DFT results

Task: estimate the GGA-PBE result for TiNb5C3N3 (Cm).
Answer: lattice constant a 13.65 Å, lattice constant b 3.132 Å, lattice constant c 6.292 Å and β of the conventional cell 103.3 °

Task: estimate the rev-vdW-DF2 result for Bi incorporated on the Mo sublattice (BiMo) in TiMoS2Te2 (P-6m2, #187) (25% Bi).
Answer: lattice constant a 3.499 Å, lattice constant c 13.02 Å, mean distance from the doped site to its 6 nearest neighbours 2.723 Å and change in volume per atom 7.129 %